Task: estimate the DFT (r2SCAN) result for Ta6V7 [R-3m].
Answer: ε1 at 633 nm 2.3 and absorptive part ε2 of the complex permittivity for 633 nm light 33

Task: estimate the DFT (r2SCAN) result for YRh4Sn3 [R-3m].
Answer: ε1 at 633 nm 3.0 and absorptive part ε2 of the complex permittivity for 633 nm light 14

Q: What does DFT (r2SCAN) give for CaGaGe [Pnma]?
A: The ε1 at 633 nm is 4.5 and the absorptive part ε2 of the complex permittivity for 633 nm light is 20.

Q: What does DFT (r2SCAN) give for CuS2 [Pnnm]?
A: The ε1 at 633 nm is -1.3 and the absorptive part ε2 of the complex permittivity for 633 nm light is 1.7.

Q: What does DFT (r2SCAN) give for Ca2La3Ru [Immm]?
A: The ε1 at 633 nm is -6.5 and the absorptive part ε2 of the complex permittivity for 633 nm light is 14.

Task: estimate the DFT (r2SCAN) result for Mg6CuSi [Amm2].
Answer: ε1 at 633 nm -18 and absorptive part ε2 of the complex permittivity for 633 nm light 18

Task: estimate the DFT (r2SCAN) result for ZrTaNb14 [Cmmm].
Answer: ε1 at 633 nm -3.7 and absorptive part ε2 of the complex permittivity for 633 nm light 15

Task: estimate the r²SCAN+rVV10 result for CuGaTe2 [R3m].
Answer: ε1 at 633 nm 8.5 and absorptive part ε2 of the complex permittivity for 633 nm light 4.5

Task: estimate the r²SCAN+rVV10 result for GaSnSe3 [Cmc21].
Answer: ε1 at 633 nm 13 and absorptive part ε2 of the complex permittivity for 633 nm light 5.2

Task: estimate the DFT (r2SCAN) result for Mg6Ni16Si7 [Fm-3m].
Answer: ε1 at 633 nm -9.5 and absorptive part ε2 of the complex permittivity for 633 nm light 16

Q: What does DFT (r2SCAN) give for AuZn4 [I4/m]?
A: The ε1 at 633 nm is -27 and the absorptive part ε2 of the complex permittivity for 633 nm light is 20.

Task: estimate the DFT (r2SCAN) result for ZrTi2Ni [Cmcm].
Answer: ε1 at 633 nm -0.82 and absorptive part ε2 of the complex permittivity for 633 nm light 28

Q: What does DFT (r2SCAN) give for Ag3Au4In [I4/mmm]?
A: The ε1 at 633 nm is -15 and the absorptive part ε2 of the complex permittivity for 633 nm light is 6.4.

Task: estimate the DFT (r2SCAN) result for Ag4ZnIn [P4/mmm].
Answer: ε1 at 633 nm -13 and absorptive part ε2 of the complex permittivity for 633 nm light 8.2

Task: estimate the DFT (r2SCAN) result for Ag7Sb [Fm-3m].
Answer: ε1 at 633 nm -19 and absorptive part ε2 of the complex permittivity for 633 nm light 10

Q: What does DFT (r2SCAN) give for V5Ir [Cmmm]?
A: The ε1 at 633 nm is -5.3 and the absorptive part ε2 of the complex permittivity for 633 nm light is 32.

Task: estimate the DFT (r2SCAN) result for CaPt5P [P4/mmm].
Answer: ε1 at 633 nm 3.3 and absorptive part ε2 of the complex permittivity for 633 nm light 26

Task: estimate the DFT (r2SCAN) result for MgZr2Ag [P4mm].
Answer: ε1 at 633 nm -8.9 and absorptive part ε2 of the complex permittivity for 633 nm light 25

Q: What does DFT (r2SCAN) give for Ti5NbSb2 [P-4m2]?
A: The ε1 at 633 nm is -2.0 and the absorptive part ε2 of the complex permittivity for 633 nm light is 25.

Task: estimate the DFT (r2SCAN) result for La3IrIn3Si2 [P-62m].
Answer: ε1 at 633 nm 5.8 and absorptive part ε2 of the complex permittivity for 633 nm light 25

Q: What does DFT (r2SCAN) give for In7Ga3Sn2 [P2/m]?
A: The ε1 at 633 nm is -28 and the absorptive part ε2 of the complex permittivity for 633 nm light is 27.

Q: What does DFT (r2SCAN) give for LiCu6Al6 [Immm]?
A: The ε1 at 633 nm is -12 and the absorptive part ε2 of the complex permittivity for 633 nm light is 20.

Q: What does DFT (r2SCAN) give for CaPd12Sn3 [P4/mmm]?
A: The ε1 at 633 nm is -7.0 and the absorptive part ε2 of the complex permittivity for 633 nm light is 29.

Q: What does DFT (r2SCAN) give for GdMnSi [P4/nmm]?
A: The ε1 at 633 nm is 7.5 and the absorptive part ε2 of the complex permittivity for 633 nm light is 17.